First-principles data

Q: What does r2SCAN give for InSbTe (Pnma, orthorhombic) (temperature: 300)?
A: The lattice thermal conductivity in its best direction at 300 K by the Boltzmann equation in r2SCAN is 6.91 W/(m K), the mean lattice thermal conductivity with one isotope of each element at 300 K by the Boltzmann equation in r2SCAN is 3.68 W/(m K), the share of the heat-carrying phonons' scattering that is by four-phonon collisions at 300 K by the Boltzmann equation in r2SCAN is 12.0 %, the free path beyond which half of the heat is carried at 300 K by the Boltzmann equation in r2SCAN is 39.8 nm, the lattice thermal conductivity along a at 300 K by the Boltzmann equation in r2SCAN is 2.62 W/(m K) and the lattice thermal conductivity along b at 300 K by the Boltzmann equation in r2SCAN is 6.91 W/(m K).

Task: estimate the r2SCAN result for a (10-14)-oriented surface of ordered Ga0.5Al1.5O3 (R-3, rhombohedral).
Answer: surface energy 1.82 J/m²